4-atom cluster of palladium on an α-cristobalite SiO$_{2}$(101) slab terminated with 4.9 single silanols nm⁻², lowest heaped or upright form
functional: r2SCAN+rVV10
remark: may include a change of the surface itself
shortest Pd-Pd distance within the cluster: 2.50 Å
shortest distance to a surface O atom: 2.32 Å
net Bader charge on the cluster: 0.06 e
net Hirshfeld spin moment on the cluster: 2.0 μB
adhesion energy against the free cluster frozen in this shape (positive if bound): 1.74 eV

a 5-atom Pd cluster on graphene, lowest flat-lying form
functional: r2SCAN+rVV10
shortest Pd-Pd distance within the cluster: 2.65 Å
shortest distance to a surface C atom: 2.15 Å
net Bader charge on the cluster: 0.41 e
net Hirshfeld spin moment on the cluster: 1.1 μB
adhesion energy against the free cluster frozen in this shape (positive if bound): 2.65 eV

Mo(110)-supported Pd4 cluster, lowest heaped or upright form
functional: r2SCAN+rVV10
shortest Pd-Pd distance within the cluster: 2.60 Å
shortest distance to a surface Mo atom: 2.54 Å
net Bader charge on the cluster: -1.56 e
net Hirshfeld spin moment on the cluster: 0.0 μB
adhesion energy against the free cluster frozen in this shape (positive if bound): 10.84 eV

a 5-atom Pd cluster on bare β-Mo2N(001), lowest flat-lying form
functional: PBEsol
shortest Pd-Pd distance within the cluster: 2.80 Å
shortest distance to a surface N atom: 2.10 Å
net Bader charge on the cluster: -1.99 e
net Hirshfeld spin moment on the cluster: 0.0 μB
adhesion energy against the free cluster frozen in this shape (positive if bound): 16.87 eV

Pd_2 cluster on 1L-WSe$_{2}$, lowest heaped or upright form
functional: r2SCAN+rVV10
shortest Pd-Pd distance within the cluster: 2.44 Å
shortest distance to a surface Se atom: 2.41 Å
net Bader charge on the cluster: -0.01 e
net Hirshfeld spin moment on the cluster: 1.9 μB
adhesion energy against the free cluster frozen in this shape (positive if bound): 1.15 eV

Cu(111)-supported Pd6 cluster, lowest flat-lying form
functional: r2SCAN+rVV10
shortest Pd-Pd distance within the cluster: 2.68 Å
shortest distance to a surface Cu atom: 2.43 Å
net Bader charge on the cluster: -1.02 e
net Hirshfeld spin moment on the cluster: 0.0 μB
adhesion energy against the free cluster frozen in this shape (positive if bound): 14.30 eV

Pd_6 on fully CH$_{3}$-terminated Si(111) (one CH$_{3}$ on each top Si atom), lowest heaped or upright form
functional: r2SCAN+rVV10
remark: may include a change of the surface itself; an atom lies within the surface
shortest Pd-Pd distance within the cluster: 2.51 Å
shortest distance to a surface H atom: 1.90 Å
net Hirshfeld spin moment on the cluster: 2.0 μB
adhesion energy against the free cluster frozen in this shape (positive if bound): 3.83 eV